With r2SCAN, we obtain for an O atom (bonded to 2 In and 1 Zn; to 2 In and 2 Zn without the defect; 3.03 Å from the defect) at an O vacancy holding one H (charge +1; as H on metal; the missing O was bonded to 1 In and 3 Zn; nearest metals Zn at 1.9 Å, Zn at 2.0 Å, Zn at 2.2 Å, In at 2.4 Å and Zn at 3.0 Å) in amorphous In-Zn-O with In:Zn = 1:1 (remark: not checked against measurements; a learned potential made the glass; without the cell's charged background, about 0.2 eV higher per unit of positive charge; with the core hole its sign may differ) an initial-state chemical shift of the O 1s binding energy from its mean in the defect-free film of -0.26 eV and an O 1s BE shift (initial state only, same atom, defective minus pristine) of -0.36 eV.

Calculations on an O atom (bonded to 1 In, 1 Ga and 1 Zn; 2.67 Å from the defect) at interstitial H (charge +1; as a hydroxyl; nearest metals Zn at 2.5 Å, Zn at 2.6 Å, In at 2.7 Å, Zn at 2.9 Å and Zn at 3.0 Å) in a-InGaZnO₄ model prepared by cooling at 3 K/ps with r2SCAN (remark: not checked against measurements; a learned potential made the glass; without the cell's charged background, about 0.2 eV higher per unit of positive charge; with the core hole its sign may differ) yield an initial-state chemical shift of the O 1s binding energy from its mean in the defect-free film of 0.39 eV and an O 1s BE shift (initial state only, same atom, defective minus pristine) of 0.09 eV.

With r2SCAN, we obtain for an O atom (bonded to 3 In and 1 Ga; 3.37 Å from the defect) at an O vacancy (charge +2; the missing O was bonded to 3 In and 1 Zn; nearest metals In at 2.4 Å, In at 2.4 Å, In at 2.5 Å, Zn at 2.5 Å and Zn at 3.2 Å) in a-InGaZnO (In:Ga:Zn = 4:1:1) (remark: not checked against measurements; a learned potential made the glass; without the cell's charged background, about 0.2 eV higher per unit of positive charge; with the core hole its sign may differ) an initial-state chemical shift of the O 1s binding energy from its mean in the defect-free film of 0.27 eV and an O 1s BE shift (initial state only, same atom, defective minus pristine) of 0.08 eV.

With r2SCAN, we obtain for an O atom (bonded to 1 In, 1 Ga and 2 Zn; 3.51 Å from the defect) at interstitial H (charge -1; as H on metal; nearest metals Ga at 1.6 Å, Ga at 2.4 Å, Zn at 2.5 Å, Zn at 3.0 Å and In at 3.5 Å) in a-InGaZnO (In:Ga:Zn = 2:2:1) (remark: not checked against measurements; a learned potential made the glass; usually not the lowest form at this charge; includes a lasting rearrangement of the glass; without the cell's charged background, about 0.2 eV higher per unit of positive charge; with the core hole its sign may differ) an initial-state chemical shift of the O 1s binding energy from its mean in the defect-free film of 0.65 eV and an O 1s BE shift (initial state only, same atom, defective minus pristine) of -0.18 eV.

Calculations on an O atom (bonded to 3 Ga; 3.96 Å from the defect) at an O vacancy holding one H (charge +1; as H on metal; the missing O was bonded to 3 Ga; nearest metals Ga at 1.8 Å, Ga at 2.0 Å, Ga at 2.3 Å, Zn at 3.2 Å and Ga at 3.3 Å) in amorphous Ga-Zn-O with Ga:Zn = 2:1 with r2SCAN (remark: not checked against measurements; a learned potential made the glass; without the cell's charged background, about 0.2 eV higher per unit of positive charge; with the core hole its sign may differ) yield an initial-state chemical shift of the O 1s binding energy from its mean in the defect-free film of 0.99 eV and an O 1s BE shift (initial state only, same atom, defective minus pristine) of 0.57 eV.

With r2SCAN, we obtain for an O atom (bonded to 3 In and 1 Ga; 3.94 Å from the defect) at an O vacancy holding two H (charge +2; as one H on metal and a hydroxyl; the missing O was bonded to 1 In and 2 Ga; nearest metals In at 1.8 Å, Ga at 1.8 Å, Ga at 2.7 Å, Ga at 2.9 Å and Ga at 3.5 Å) in amorphous In-Ga oxide (In:Ga = 3:1) (remark: not checked against measurements; a learned potential made the glass; without the cell's charged background, about 0.2 eV higher per unit of positive charge; with the core hole its sign may differ) an initial-state chemical shift of the O 1s binding energy from its mean in the defect-free film of -0.20 eV and an O 1s BE shift (initial state only, same atom, defective minus pristine) of 0.03 eV.

With r2SCAN, we obtain for an O atom (bonded to 1 In, 1 Ga and 1 Zn; to 1 In, 2 Ga and 1 Zn without the defect; 2.74 Å from the defect) at an O vacancy (charge +2; the missing O was bonded to 2 In and 1 Zn; nearest metals Zn at 2.0 Å, In at 2.3 Å, In at 2.6 Å, Ga at 3.2 Å and Zn at 3.3 Å) in a-InGaZnO (In:Ga:Zn = 3:1:2) (remark: not checked against measurements; a learned potential made the glass; without the cell's charged background, about 0.2 eV higher per unit of positive charge; with the core hole its sign may differ) an initial-state chemical shift of the O 1s binding energy from its mean in the defect-free film of 0.52 eV and an O 1s BE shift (initial state only, same atom, defective minus pristine) of 0.11 eV.

Calculations on an O vacancy holding one H (charge +1) in a-In₂O₃ with r2SCAN (remark: not checked against measurements; a learned potential made the glass; without the cell's charged background, about 0.2 eV higher per unit of positive charge; with the core hole its sign may differ; some sites include a lasting rearrangement of the glass) yield a defect-induced change in the average initial-state 1s binding energy of the same oxygen atoms within 4 Å of the defect (mean across 12 sites) of 0.08 eV, a lowest of 12 per-site averages of the initial-state O 1s XPS binding energy shift for oxygen within 4 Å of the defect, with respect to the same atoms in its absence of -0.09 eV and a defect-induced change in the average initial-state 1s binding energy of the same oxygen atoms within 4 Å of the defect (maximum across 12 sites) of 0.19 eV.

With r2SCAN, we obtain for an O atom (neighbours Ga at 1.82 Å (which has 4 O), Zn at 1.97 Å (4 O), In at 2.15 Å (6 O); 2.62 Å from the defect) at an O vacancy holding one H (charge -1; as H on metal; the missing O was bonded to 1 In, 1 Ga and 1 Zn; nearest metals In at 2.0 Å, Zn at 2.1 Å, Ga at 2.6 Å, Ga at 3.2 Å and Zn at 3.5 Å) in a-InGaZnO (In:Ga:Zn = 1:2:1) (remark: not checked against measurements; a learned potential made the glass; metals trap two of the electrons, and in HSE06 such forms are almost never as stable as charge +1; includes a lasting rearrangement of the glass; without the cell's charged background, about 0.2 eV higher per unit of positive charge; with the core hole its sign may differ) an initial-state chemical shift of the O 1s binding energy from its mean in the defect-free film of -0.13 eV and an O 1s BE shift (initial state only, same atom, defective minus pristine) of -0.43 eV.

With r2SCAN, we obtain for an O atom (of a hydroxyl; neighbours In at 2.08 Å (which has 6 O), In at 2.18 Å (5 O); H at 0.995 Å; 1.0 Å from the defect) at interstitial H (charge -1; as a hydroxyl; nearest metals In at 2.5 Å, Ga at 2.5 Å, In at 2.6 Å, In at 2.6 Å and In at 2.9 Å) in amorphous In-Ga-O with In:Ga = 2:1 (remark: not checked against measurements; a learned potential made the glass; it may ionize in a larger cell; metals trap two of the electrons, and in HSE06 such forms are almost never as stable as charge +1; includes a lasting rearrangement of the glass; without the cell's charged background, about 0.2 eV higher per unit of positive charge; with the core hole its sign may differ) an initial-state chemical shift of the O 1s binding energy from its mean in the defect-free film of 0.04 eV and an O 1s BE shift (initial state only, same atom, defective minus pristine) of 0.18 eV.

Calculations on an O atom (bonded to 1 In and 3 Zn; 3.45 Å from the defect) at interstitial H (charge -1; as a hydroxyl; nearest metals In at 2.5 Å, Zn at 2.7 Å, Zn at 2.7 Å, Zn at 2.7 Å and Zn at 2.7 Å) in a-InGaZnO (In:Ga:Zn = 1:1:4) with r2SCAN (remark: not checked against measurements; a learned potential made the glass; metals trap two of the electrons, and in HSE06 such forms are almost never as stable as charge +1; includes a lasting rearrangement of the glass; without the cell's charged background, about 0.2 eV higher per unit of positive charge; with the core hole its sign may differ) yield an initial-state chemical shift of the O 1s binding energy from its mean in the defect-free film of -0.17 eV and an O 1s BE shift (initial state only, same atom, defective minus pristine) of -0.02 eV.

Calculations on an O atom (bonded to 4 In; 3.93 Å from the defect) at an O vacancy holding one H (charge +1; as H on metal; the missing O was bonded to 3 In; nearest metals In at 2.0 Å, In at 2.1 Å, In at 2.2 Å, In at 3.2 Å and Ga at 3.6 Å) in amorphous In-Ga-Zn oxide (In:Ga:Zn = 3:1:1) with r2SCAN (remark: not checked against measurements; a learned potential made the glass; without the cell's charged background, about 0.2 eV higher per unit of positive charge; with the core hole its sign may differ) yield an initial-state chemical shift of the O 1s binding energy from its mean in the defect-free film of 0.03 eV and an O 1s BE shift (initial state only, same atom, defective minus pristine) of 0.00 eV.